DFT results

Compound	Case	Theory	Remark	Stable charge with the Fermi level at the VBM of 4H-SiC [e]	Stable charge with the Fermi level at the CBM of 4H-SiC [e]
near-interface V_O–F complex for SiO2 on polar-face 4H-SiC	2.6 Å into the amorphous SiO2 from interface 1, the Si face (0001) of 4H-SiC against SiO2	DFT-HSE06	one site in one model; shallow levels aren't counted; the passivant doesn't stay bonded at the defect; a nearby site is lower; a lower state of another sort isn't counted	1	-1